When substitutional gallium on an tantalum site in a-Ir45Ta55 (averaged over sites) is calculated with r2SCAN (remark: this method missed its lab check; a learned potential made the glass; some hops end in hardly any well; only 2 sites gave a value; sites were chosen for an easy hop of the host's atom), the activation energy of the vacancy hop relative to that of Ta itself (difference in barriers minus vacancy binding) is -0.11 eV. We ran DD-PBE0 on HSE06 geometries on Si on Hf's site next to interstitial O in HfO2 (Pca21) (charge +1, spin 1/2, about C1 symmetry, nucleus: O with 3 Hf at 1.99 to 2.07 Å, 2.38 Å from the atom with the most spin) (remark: the electron may be partly the host's own) and found that its ¹⁷O Fermi contact term is -7.54 MHz, its uniaxial hyperfine constant b of the oxygen-17 nucleus (A∥ = a + 2b) is -6.23 MHz, its quadrupolar coupling constant χ of oxygen-17 is -1.13 MHz and its net spin within the atom's Voronoi cell is 0.035 electrons. When brittle cleavage on a (10-10) plane containing an interstitial hydrogen layer in gallium(III) nitride (P6_3mc) (WZ phase, H coverage of the plane 12.09 nm⁻² = 2 per 1×1 surface cell, cell charge q = 0, interlayer distance at the cut 1.84 Å, both surfaces Ga–N terminated) is calculated with PBEsol on rescaled r2SCAN geometries (remark: not checked against measurements; the guests shear the closed cell, which makes the changes in the works too low; the guests' form in the crystal is probably only metastable), the relaxed work of separation W_sep (both surfaces combined) is -0.087 J m⁻². We ran PBEsol on the band of the O-H stretch of weakly hydrogen-bonded OH bonded to Si (the higher in wavenumber of 2 such; 2 modes per cell) at the reacting site before the step O-SiMe3* + BCl3 → O-BCl2* + SiMe3Cl (earlier: SiMe3(NMe2) binds at O-H and loses NMe2 as HNMe2) on α-cristobalite SiO2(101) with 4.9 single silanols per nm² (1.6 nm² cell) and found that its d_avg of the bonds involved in the stretching mode is 0.980 Å.